1. monoclinic Be4 N12 P6 S1 (space group Cm, #8): DFT-r2SCAN volume 10.2 Å3/atom